{"formula": "CO on fluorinated h-La2O3(0001) (15.0 F/nm²)", "case": "molecular adsorption, coverage 0.83 nm⁻²", "xc": "r2SCAN+rVV10", "remark": "one of several forms of this termination; the surface is metastable, as it has a lower form", "shortest bond from adsorbate C to surface La [Å]": 2.96, "largest change in C-O bond length on adsorption [Å]": -0.004}